compound & space group & case & method & result \\
\hline
W3SeO12 & R-3 & - & SevenNet-l3i5 (machine-learned potential) & volume 12.6 Å³ per atom \\
HfZr4CN4 & Imm2 & - & HSE03 & theoretical band gap 0.00 eV \\
Nb5Mo & P4/mmm & (110) surface, 9.2 Å film & LDA & density of states within about 0.2 eV of the Fermi level 1.185 states/eV per atom \\
UPt5 & F-43m & Au incorporated on the Pt sublattice (6-fold site), 20% Au substitution & HISS & density of states within about 0.4 eV of the Fermi level 0.318 states/eV per atom; spin polarisation near the Fermi level 0.48 %; net spin moment of the cell 2.018 μB; largest spin moment on one atom 1.973 μB \\